Computed values

At the rev-vdW-DF2 level, SnVTa2Se8 in P3m1 (-1% uniaxial strain along [11-20]) shows a density of states N(E) averaged over approximately EF ± 0.4 eV of 0.521 states/eV per atom, a spin polarisation near the Fermi level of 26.48 %, a maximum site-projected spin moment of 1.219 μB, an energy relative to the unstrained structure of 0.822 meV atom⁻¹ and a uniaxial stress σ (positive in tension) of -1.101 GPa.
At the HSE level, Co6Mo7 in R-3m shows a ΔHf of 0.4 eV/atom.
At the rVV10 level, C16H12N8Se2 in P-1 shows a volume of 11 A^3/atom.
According to LDA, NiO2 in P63mc has a compression modulus of 97 GPa.
According to rev-vdW-DF2, NiFeSe in P-3m1 has a mass per unit volume of 6.901 g/cm3, an average nearest-neighbor distance ⟨dNN⟩ of 2.402 Å, a unit cell dimension a of 3.926 Å, a c-axis lattice parameter of 6.977 Å and an average distance from the Se site to its 7 nearest neighbors of 2.597 Å.
At the GGA-PBEsol level, Fe2Sr3O5 in Cmmm shows a volume of 13 A^3/atom.
At the MS1 level, Cu3GaTe4 in I-42m (on the lattice of Ag3GaTe4) shows a calculated band gap Eg of 0.0 eV.
According to GGA-PBEsol, Ni3Sn-type InTi3 (-0.5% biaxial strain in the (0001) plane) has a volume of 17 A^3/atom.
At the GFN1-xTB (tight binding) level, NiCo3Si8 in Cmmm (-2.4% biaxial strain in the (001) plane) shows a volume of 14 A^3/atom.
According to r²SCAN, Co3Ru7 in P-6m2 (remark: doubtful) has a magnetization M of 0.5 μB per atom.
According to r²SCAN, BaLaAgSe3 in P21/m has a median energy of optical transitions of 5.447 eV.
According to r²SCAN, Ru5NbSi4 in P4/mmm has a volume of 13 A^3/atom.